1. Al1 Ge1 Nd1 in I4_1md: vdW-DF3-opt2 formation energy per atom -0.72 eV per atom